Task: estimate the the study of doping limits (r2SCAN, against HSE06's band edges) result for Cu2HgGeSeS3 in No. 8.
Answer: n-type pinning energy below the CBM 0.14 eV and p-type pinning energy relative to the VBM 0.18 eV

Task: estimate the r2SCAN+rVV10 result for the (0001) surface plane of FeZr6Br12 in No. 148.
Answer: surface energy 0.2 J/m^2

Q: What does r2SCAN, initial state alone give for K9Hg5TlTe5 in I-4 (element: Hg)?
A: The mean initial-state Hg 4f7/2 core-level binding energy is 99.17 eV and the initial-state ΔE_B of Hg 4f7/2 (max − min over sites) is 0.00 eV.

Q: What does HSE06 hybrid DFT give for PbBi2O4 in No. 3?
A: The HSE06 energy gap of a single layer in vacuum is 2.75 eV.

Q: What does a learned potential, on slabs that it relaxed and DFT didn't give for CuAlP4 in No. 14?
A: The ⟨γ⟩_Wulff (MLIP-relaxed slabs, not DFT-relaxed) is 0.86 J/m^2, the surface area share of the dominant form in the equilibrium morphology (slabs relaxed by ML potential, not DFT) is 31 %, the flatness of the equilibrium crystal shape from slabs relaxed with a machine-learning potential rather than DFT is 1.32, the Wulff shape elongation (MLIP-relaxed slabs, no DFT relaxation) is 1.07 and the Wulff shape sphericity (MLIP-relaxed slabs, no DFT relaxation) is 0.91.

Q: What does HSE06 hybrid DFT give for YZn8Co15S32 in No. 166?
A: The calculated band gap is 1.6 eV.

Task: estimate the r2SCAN+rVV10 result for NaSn2O3(OH)3 in No. 8.
Answer: density 4.69 g/cm^3, ΔE vs. competing phases 44 meV/atom and energy of cohesion 4.29 eV atom⁻¹

Q: What does r2SCAN meta-GGA give for interstitial H in Ca6Cu23 in Fm-3m?
A: The difference in total cell magnetic moment (with minus without one interstitial H atom) is 0.00 μ_B.

Q: What does r2SCAN meta-GGA give for CsGaPo2 in No. 15?
A: The V/N is 43 A^3/atom.

Q: What does r2SCAN meta-GGA give for TlBiS2 in Fd-3m?
A: The magnetic moment per atom is 0.0 Bohr magnetons per atom.

Task: estimate the r2SCAN+rVV10 result for Zr2CCl in No. 166.
Answer: shear modulus of elasticity 55 GPa and Young's modulus E 142 GPa

Task: estimate the r2SCAN meta-GGA result for the (100) surface of FeCo2Si3 in P212121.
Answer: work function Φ 4.7 eV

Task: estimate the r2SCAN meta-GGA result for the (001) surface plane of TiW2Au in No. 129.
Answer: r2SCAN-calculated energy of nondissociative adsorption of H2O -0.23 eV

Task: estimate the r2SCAN+U result for NiAl2O4 (nickel aluminum oxide) in No. 74.
Answer: incompressibility 226 GPa

Task: estimate the HSE06 hybrid DFT result for Li4Ho3ScTe8 in No. 156 (remark: 4f levels left out).
Answer: calculated band gap including spin-orbit coupling 1.48 eV

Task: estimate the HSE06 hybrid DFT result for SrIn2P2 in No. 194.
Answer: calculated band gap 1.0 eV

Q: What does r2SCAN meta-GGA give for Co4Ga3Ge in No. 229 (remark: the magnetic order is undecided)?
A: The magnetic moment per atom is 0.0 Bohr magnetons per atom.

Q: What does r2SCAN meta-GGA give for the (111) surface of IrCuGa2 in Cmme?
A: The surface energy is 1.3 J/m^2.

Q: What does r2SCAN+rVV10 give for Rb3Li2CuZn3TeS5 in No. 44?
A: The magnetic moment per atom is 0.0 Bohr magnetons per atom.

Task: estimate the HSE06 hybrid DFT result for SrCa2O3 in I4/mmm.
Answer: calculated minimum direct band gap 5.09 eV and calculated band gap including spin-orbit coupling 5.01 eV

Task: estimate the r2SCAN meta-GGA result for CoRhGe2 in No. 11.
Answer: calculated band gap 0.0 eV

Q: What does r2SCAN+rVV10 give for CsIn4As3Se2 in C2/c?
A: The shear modulus of elasticity is 15 GPa and the Young's modulus E is 41 GPa.

Task: estimate the r2SCAN meta-GGA result for Bi2Zr9N6 in P-62m.
Answer: V/N 16 A^3/atom

Task: estimate the HSE06 hybrid DFT result for GdMgZn2N16H32Cl8 in P2/m.
Answer: calculated band gap 1.4 eV

Q: What does r2SCAN0 give for PbSc7In7ZrF48 in No. 1?
A: The density is 3.77 g/cm^3 and the ΔE vs. competing phases is 28 meV/atom.

Q: What does r2SCAN meta-GGA give for Ni3Os2Al6 in No. 71?
A: The shear modulus of elasticity is 106 GPa and the Young's modulus E is 265 GPa.

Q: What does r2SCANh give for Ba6SrPtSn8O24 in Amm2?
A: The calculated band gap is 1.6 eV.

Q: What does r2SCAN meta-GGA give for ordered LaW0.5Mo0.5N3 in No. 7?
A: The magnetic moment per atom is 0.0 Bohr magnetons per atom.

Q: What does r2SCAN meta-GGA give for BeGeAs2 in No. 29?
A: The incompressibility is 77 GPa.

Q: What does r2SCAN+rVV10 give for Na2Sc3Te4 in P-3m1?
A: The incompressibility is 27 GPa.

Task: estimate the r2SCAN meta-GGA result for the (100) surface plane of Hf3Zn3N in No. 227.
Answer: surface energy 2.1 J/m^2

Task: estimate the HSE06 hybrid DFT result for tetragonal GeS2 in I-42d.
Answer: calculated minimum direct band gap 3.83 eV and calculated band gap including spin-orbit coupling 3.57 eV
As measured, GeS2 (phase not stated) has a band gap of 3.4 eV.